## C₈H₁₈Cl₃O₅Pr (space group P1̄, #2)
r2SCAN+rVV10 shifted to the HSE06 gap results
remark: 4f levels left out
E_onset (direct absorption, α = 1/μm): 6.65 eV
computed onset–gap separation (E_onset − E_gap): 0.11 eV
E_onset (direct absorption, α = 10/μm): 7.04 eV
optical absorption coefficient for vertical transitions at a wavelength of 589 nm: 0.00 per μm
ideal solar conversion efficiency of a 0.5 micron thick PV cell without phonon-assisted absorption: 0.0 %

## AcBS3 (space group Pna21)
r2SCAN shifted to the HSE06 gap results
E_onset (direct absorption, α = 1/μm): 3.79 eV
computed onset–gap separation (E_onset − E_gap): 0.05 eV
E_onset (direct absorption, α = 10/μm): 4.17 eV
optical absorption coefficient for vertical transitions at a wavelength of 589 nm: 0.00 per μm
ideal solar conversion efficiency of a 0.5 micron thick PV cell without phonon-assisted absorption: 0.3 %

## Hg(OH)F (mercury(II) hydroxide fluoride) (space group P2₁2₁2₁, #19)
r2SCAN shifted to the HSE06 gap results
E_onset (direct absorption, α = 1/μm): 3.48 eV
computed onset–gap separation (E_onset − E_gap): 0.65 eV
E_onset (direct absorption, α = 10/μm): 4.96 eV
optical absorption coefficient for vertical transitions at a wavelength of 589 nm: 0.00 per μm
ideal solar conversion efficiency of a 0.5 micron thick PV cell without phonon-assisted absorption: 1.6 %

## La₄Ba₃O₉ (space group R3, #146)
r2SCAN shifted to the HSE06 gap results
E_onset (direct absorption, α = 1/μm): 4.89 eV
computed onset–gap separation (E_onset − E_gap): 0.51 eV
E_onset (direct absorption, α = 10/μm): 5.45 eV
optical absorption coefficient for vertical transitions at a wavelength of 589 nm: 0.00 per μm
ideal solar conversion efficiency of a 0.5 micron thick PV cell without phonon-assisted absorption: 0.0 %

## NaYZnS₃O₁₂ (space group R3c, #161)
r2SCAN shifted to the HSE06 gap results
E_onset (direct absorption, α = 1/μm): 7.13 eV
computed onset–gap separation (E_onset − E_gap): 0.50 eV
E_onset (direct absorption, α = 10/μm): 7.96 eV
optical absorption coefficient for vertical transitions at a wavelength of 589 nm: 0.00 per μm
ideal solar conversion efficiency of a 0.5 micron thick PV cell without phonon-assisted absorption: 0.0 %

## Ga₂MnI₆Cl₂ (space group C2/m, #12)
r2SCAN+U+rVV10 shifted to the HSE06 gap results
E_onset (direct absorption, α = 1/μm): 3.36 eV
computed onset–gap separation (E_onset − E_gap): 0.18 eV
E_onset (direct absorption, α = 10/μm): 3.78 eV
optical absorption coefficient for vertical transitions at a wavelength of 589 nm: 0.00 per μm
ideal solar conversion efficiency of a 0.5 micron thick PV cell without phonon-assisted absorption: 1.9 %

## SmMo2SbO9 (space group C2/c)
r2SCAN shifted to the HSE06 gap results
remark: 4f levels left out
E_onset (direct absorption, α = 1/μm): 4.37 eV
computed onset–gap separation (E_onset − E_gap): 0.11 eV
E_onset (direct absorption, α = 10/μm): 4.59 eV
optical absorption coefficient for vertical transitions at a wavelength of 589 nm: 0.00 per μm
ideal solar conversion efficiency of a 0.5 micron thick PV cell without phonon-assisted absorption: 0.0 %

## GaC₃H₇S₂ (space group P1̄, #2)
r2SCAN+rVV10 shifted to the HSE06 gap results
E_onset (direct absorption, α = 1/μm): 5.07 eV
computed onset–gap separation (E_onset − E_gap): 0.49 eV
E_onset (direct absorption, α = 10/μm): 5.91 eV
optical absorption coefficient for vertical transitions at a wavelength of 589 nm: 0.00 per μm
ideal solar conversion efficiency of a 0.5 micron thick PV cell without phonon-assisted absorption: 0.0 %